{"compound": "gadolinium-doped Hf0.75Zr0.25O2 in the polar Pca2_1 phase, Gd on 12.5% of cation sites with compensating V_O on 3.12% of O sites", "system": "stress-free, one quasi-random Hf21Zr7Gd4O62 cell", "method": "r²SCAN+rVV10", "mean Bader charge on Gd atoms [e]": 2.21, "mean Bader charge on Hf atoms [e]": 2.72, "mean Bader charge on Zr atoms [e]": 2.68, "mean Bader charge on O atoms [e]": -1.37}